1. Pd5Ni4 (Immm), ferromagnetically ordered: rMS-RPBEl (remark: doubtful: it includes the strain energy of another functional's geometry) formation energy from the elements 0.0 eV per atom
2. AgSnCl3 (P1): HSE06 calculated minimum direct band gap 4.209 eV